Computed values

B1 magnesium monoxide, hydrogen-hydrogen pair (H_i–H_i), charge 0, atom: Mg with 6 O at 1.92 to 2.14 Å, 2.6 Å from the defect by PBEsol ΔSCF on r²SCAN geometries (remark: such values missed their lab check, which had only other elements; the frozen core may make Mg's shifts 10 to 20% too large) -> core-level Mg 2p binding-energy shift (relative to the perfect crystal) -0.22 eV
B4 zinc monoxide, magnesium-sodium pair (Mg_Zn–Na_Zn), charge -1, atom: Mg with 4 O at 1.91 to 1.97 Å, part of the defect by HSE06 ΔSCF on r²SCAN geometries (remark: such values missed their lab check, which had only other elements; the frozen core may make Mg's shifts 10 to 20% too large) -> core-level Mg 2p binding-energy shift (relative to Mg on Zn's site at charge 0) -0.58 eV
low quartz (silicon(IV) oxide), magnesium-magnesium pair (Mg_Si–Mg_Si), charge -2, atom: Mg with 4 O at 1.85 to 2.03 Å, part of the defect by r²SCAN ΔSCF (remark: such values missed their lab check, which had only other elements; the frozen core may make Mg's shifts 10 to 20% too large) -> core-level Mg 2p binding-energy shift (relative to Mg on Si's site at charge -2) 1.31 eV, initial-state part of the Mg 2p shift (relative to Mg on Si's site at charge -2) 1.38 eV, final-state (screening) part of the Mg 2p shift (relative to Mg on Si's site at charge -2) -0.07 eV